Calculated properties

compound; case; method; remark; result
reaction Ti(CH3CH(CH3)O)(NH)* → Ti(CH3CH(CH3)OH)N* on N/Ti-terminated TiN(100); -; RPBE//rev-vdW-DF2; -; activation barrier from the adsorbed reactant 2.06 eV
dissociation step *CH3CH(CH2)NC(CH3)NCH(CH3)CH3 → *CH3CH(CH3)NC(CH3)N + *CH3CHCH2 on the (110) facet of NiAl terminated by both Al and Ni; -; optB88-vdW//rev-vdW-DF2; the same calculation in rev-vdW-DF2 missed its lab check; activation barrier from the adsorbed reactant 0.71 eV
the reaction CH3OH* → CH2OH* + H* on Mo(110) precovered with 1.7 PhEt per nm²; 1.75 nm² cell, PhEt: ethylbenzene; optB88-vdW//rev-vdW-DF2; "the same calculation in rev-vdW-DF2 missed its lab check on clean surfaces' barriers; the search may have missed a lower arrangement of the layer"; "activation barrier from the adsorbed reactant 0.70 eV; reverse activation barrier from the separately adsorbed products 1.25 eV"
the reaction Ta(NH)F* → TaNF* + H* on N-terminated ε-TaN(10-11); -; RPBE//rev-vdW-DF2; -; activation barrier from the adsorbed reactant 0.88 eV
CHOH* → CH* + OH* on Si-terminated tetragonal MoSi2(112); -; rev-vdW-DF2; "this method missed its lab check; the surface itself rearranges"; activation barrier from the adsorbed reactant 0.60 eV
reaction CuO(iPr-amd)* → Cu(iPr-amd)* + O* on Cu(111); iPr-amd: N,N'-diisopropylacetamidinate; optB88-vdW//rev-vdW-DF2; "the same calculation in rev-vdW-DF2 missed its lab check; the saddle has no imaginary mode on a rigid slab"; activation barrier from the adsorbed reactant 0.76 eV
the reaction EtCpH* → (EtCp)* + H* on Ni/Si-terminated NiSi(111); EtCpH: 1-ethylcyclopentadiene; r2SCAN+rVV10//rev-vdW-DF2; the same calculation in rev-vdW-DF2 missed its lab check; "activation barrier from the adsorbed reactant 0.68 eV; energy of the transition state relative to the gas-phase reactant -1.67 eV"
CH3NCH* → CH3NC* + H* on Al/Rh-terminated RhAl(110); -; r2SCAN+rVV10//rev-vdW-DF2; "the same calculation in rev-vdW-DF2 missed its lab check; a much lower path may exist"; activation barrier from the adsorbed reactant 1.15 eV
the reaction (Cp)* → cyclo[CCHCHCHCH]* + H* on Rh(111); -; rev-vdW-DF2; this method missed its lab check; activation barrier from the adsorbed reactant 1.13 eV
the reaction Ru(CH2CHCHCH2)(PhEt)* → Ru(cyclo[C(CHCH3)CHCHCHCHCH])(CH2CHCHCH2)* + H* on Ru(0001) precovered with 3.8 NH per nm²; 1.59 nm² cell, PhEt: ethylbenzene; RPBE//rev-vdW-DF2; the reactant is unbound in this method, so this means little; activation barrier from the adsorbed reactant 0.21 eV
the reaction AlH2(Cp)* → AlH(Cp)* + H* on Al/Co-terminated CoAl(110); -; optB88-vdW//rev-vdW-DF2; the same calculation in rev-vdW-DF2 missed its lab check; "activation barrier from the adsorbed reactant 0.05 eV; energy of the transition state relative to the gas-phase reactant -3.52 eV"
Mo(NH)Cl2* dissociation to Mo(NH)Cl* and Cl* on the Mo/N termination of β-Mo2N(001); -; optB88-vdW//rev-vdW-DF2; "the same calculation in rev-vdW-DF2 missed its lab check; the top lies below the separated reactants or products"; activation barrier from the adsorbed reactant -0.01 eV
bond scission of adsorbed CH3CH(CH2)OH that gives CH3CH(CH)OH* and H* on cobalt (0001); -; optB88-vdW//rev-vdW-DF2; the same calculation in rev-vdW-DF2 missed its lab check; activation barrier from the adsorbed reactant 0.49 eV
the reaction SiH2F2* → SiHF2* + H* on Si-terminated NbSi2(10-12); -; optB88-vdW//rev-vdW-DF2; the same calculation in rev-vdW-DF2 missed its lab check; "activation barrier from the adsorbed reactant 0.09 eV; energy of the transition state relative to the gas-phase reactant -0.62 eV"
cyclo[CCH2CH2CHCHCH2CH2CH]* → cyclo[CCH2CH2CHCHCHCH2CH]* + H* on Al-terminated θ-CuAl2(001); -; rev-vdW-DF2; this method missed its lab check; activation barrier from the adsorbed reactant 1.19 eV
*SiBrCH3 → *SiCH3 + *Br on Mo3Si(110) (Si-terminated); -; RPBE//rev-vdW-DF2; -; activation barrier from the adsorbed reactant 0.21 eV
CH2C(ads) → CHC(ads) + H(ads) on Ir(111) at an O precoverage of 7.8 nm⁻²; supercell area of 1.03 nm²; r2SCAN+rVV10//rev-vdW-DF2; the same calculation in rev-vdW-DF2 missed its lab check on clean surfaces' barriers; "activation barrier from the adsorbed reactant 1.91 eV; reverse activation barrier from the separately adsorbed products 0.70 eV; energy of the transition state less that on the clean surface, both relative to the gas 1.48 eV"
the reaction Al(CH3CH(CH2)CH3)I* → Al(CH3CH(CH2)CH3)* + I* on Al/Sc-terminated Al3Sc(111); -; optB88-vdW//rev-vdW-DF2; the same calculation in rev-vdW-DF2 missed its lab check; activation barrier from the adsorbed reactant 0.06 eV
surface reaction Si3H8* → SiH3SiHSiH3* + H* on the Ni-terminated δ-Ni2Si(100) surface (axes b < a < c); -; r2SCAN+rVV10//rev-vdW-DF2; "the same calculation in rev-vdW-DF2 missed its lab check; an adsorbate has partly split; the barrier may be too low, as DFT didn't follow the whole path; it probably has a faster way to split"; activation barrier from the adsorbed reactant 0.52 eV
the reaction TaH2* → TaH* + H* on Si-terminated TaSi2(10-12); -; r2SCAN+rVV10//rev-vdW-DF2; "the same calculation in rev-vdW-DF2 missed its lab check; the surface itself rearranges"; activation barrier from the adsorbed reactant 0.62 eV
dissociation of adsorbed Ti(CH3)Cl3 into adsorbed TiCl3 and CH3 on Si-terminated C49 TiSi2(021) (lattice parameters a < c < b); -; r2SCAN+rVV10//rev-vdW-DF2; "the same calculation in rev-vdW-DF2 missed its lab check; DFT didn't follow the whole path"; "activation barrier from the adsorbed reactant 0.43 eV; energy of the transition state relative to the gas-phase reactant -0.04 eV"
the reaction SiHI2* → SiI2* + H* on Co/Si-terminated CoSi(100); -; r2SCAN+rVV10//rev-vdW-DF2; "the same calculation in rev-vdW-DF2 missed its lab check; the slab's lower magnetic state isn't used"; activation barrier from the adsorbed reactant 0.05 eV
the reaction CO* → C* + O* on Si-terminated IrSi(011) (axes b < a < c); -; optB88-vdW//rev-vdW-DF2; the same calculation in rev-vdW-DF2 missed its lab check; "activation barrier from the adsorbed reactant 2.35 eV; energy of the transition state relative to the gas-phase reactant 0.91 eV"
the reaction AlH2(Cp)* → AlH(Cp)* + H* on Al-terminated Al3Ta(110); -; rev-vdW-DF2; "this method missed its lab check; the top lies below the separated reactants or products"; "activation barrier from the adsorbed reactant 0.72 eV; energy of the transition state relative to the gas-phase reactant -1.78 eV"